Calculated properties

Crystal; Space group; System; Theory; Remark; Result
AgSbN₂; I4̄2d; -; HSE06 hybrid DFT; -; calculated least direct gap 0.51 eV
VMgSi₂O₆; C2/c; -; r2SCAN meta-GGA; -; energy of formation -2.9 eV per atom
HfCu₂Ba₂S₅; C2/m; -; r2SCAN meta-GGA; -; net moment 0.0 μB per atom
MnMgBi₂O₆; P2₁/c; -; r2SCAN+U; -; energy of formation -1.9 eV per atom
Cd₃IrLa₃; R3̄; -; r2SCAN meta-GGA; -; volume 28 Å³ per atom
Sn₈NiCd₇Cu₁₆S₃₂; Fmm2; -; r2SCANh; the magnetic order is undecided; "largest atomic moment 1.47 μB; magnetisation 0.02 T"
(100) N₂SeS₂O₂ surface; C2/c; -; r2SCAN+rVV10; -; surface energy 0.1 J/m²
Co₂MgY₂; Immm; -; r2SCAN meta-GGA; -; bulk modulus 64 GPa
Sc₂Ba₃O₅Te; P4/mmm; -; r2SCAN meta-GGA; -; net moment 0.0 μB per atom
hexagonal antiperovskite Ba₃NaN; -; -; r2SCAN meta-GGA; the magnetic order is undecided; net moment 0.1 μB per atom
PbSe₂; I4/mcm; -; r2SCAN+rVV10; -; energy of formation -0.4 eV per atom
Ga4BiAs3; P-43m; -; HSE06+D3; -; net moment 0.0 μB per atom
Cu₄O₃; I4₁/amd; -; r2SCAN meta-GGA; -; lead of the lowest order, collinear or not, over parallel spins 30 meV per magnetic atom
(101̄2) Ge₃Te₂Se surface; P3̄m1; -; r2SCAN+rVV10; -; ionization potential 4.4 eV
RhLuO₃ perovskite; -; neutral V_O defect, oxygen chemical potential at its upper limit; r2SCAN meta-GGA; -; defect formation energy 3.8 eV
HfTi5N5; C2/m; (010) surface; the study of adsorption in HSE06+D4 (starting from r2SCAN's structures); -; "adsorption energy of H by HSE06+D4 -0.79 eV; adsorption energy of OH by HSE06+D4 -1.54 eV; adsorption energy of H less that of OH by HSE06+D4 0.75 eV"
MgAg₂₆F₂₇; Fm3̄m; -; r2SCAN meta-GGA; -; "density 6.98 g/cm³; energy above competing phases 32 meV/atom; cohesive energy 3.10 eV/atom; states at Fermi level 0.04 per eV per atom"
Nb2RhGa3; P63/mmc; -; r2SCAN meta-GGA; -; calculated band gap 0.0 eV
AlGeTe₃; P3̄1m; -; an optimally tuned hybrid with spin-orbit coupling; -; calculated band gap 1.6 eV
kesterite-type SnHgCu₂S₄; -; -; r2SCAN+rVV10; -; "mean surface energy of the equilibrium shape 0.59 J/m²; share of the equilibrium shape on its main form of face 34 %; flatness of the equilibrium shape 1; elongation of the equilibrium shape 1.07; sphericity of the equilibrium shape 0.96; formation energy of a 5 nm particle -0.287 eV per atom"
Sn₈Be₇CuAs₁₆; I4̄; -; r2SCANh; -; calculated band gap 0.0 eV
PtNi₂Si; P4/mbm; -; r2SCAN meta-GGA; -; bulk modulus 231 GPa
AlCo₂Ge; Fm3̄m; -; r2SCAN meta-GGA; -; bulk modulus 197 GPa
Cd₂Hg₂MgTe₅; I4̄m2; ion: Ag, by: interstitial, directions: 1; r2SCAN+rVV10 (on a learned potential's structures, which DFT didn't relax again where its forces were small, with any size correction from that potential's own relaxations); -; migration barrier for interstitial Ag along the easiest path 0.05 eV